barium zinc oxide [Pnma], point defect N_O (3-fold site), sublattice concentration 1/16 by DSH -> calculated occupied-unoccupied gap 3.462 eV, M_tot per cell 1 μ_B, largest atomic spin magnetic moment 0.687 μ_B
FeIr7 [Fm-3m] by HSE12s -> DOS near EF (about ±0.4 eV) 0.561 states/eV per atom, largest atomic spin magnetic moment 3.941 μ_B
LaPtAuSi2 [P4/nmm] by HISS+SOC -> DOS near EF (about ±0.2 eV) 0.242 states/eV per atom
Hf2Zr2Se5Te3 [P3m1], neutral Hf-on-Zr antisite (site 1 of 2), 36-atom cell, from the pure elements by optB88-vdW (remark: doubtful: it includes the strain energy of another functional's geometry) -> formation energy 0.18 eV
Cd2SnSiAs4 [I-42m], point defect Cu_i^×, supercell size: 32 atoms by DFT (LDA) -> DOS near EF (about ±0.4 eV) 0.157 states/eV per atom
(11-20) SrLaIr2Ga2 surface [P-3m1], t_film = 4.3 Å by HSEsol (remark: doubtful: it includes the strain energy of another functional's geometry) -> E_surf 1.02 J m⁻²
Ba2Sr3Al5Sn [P-6m2], point defect Zn_Al (3-fold site), sublattice concentration 1/20 by DFT-HSE06 (remark: doubtful) -> DOS near EF (about ±0.4 eV) 0.285 states/eV per atom
MnPt12In3 [P4/mmm], point defect Mn_In^× (site 2 of 2), supercell size: 32 atoms by SOGGA -> DOS near EF (about ±0.4 eV) 0.728 states/eV per atom, spin polarisation near the Fermi level 17.87 %, M_tot per cell 11.83 μ_B, largest atomic spin magnetic moment 3.695 μ_B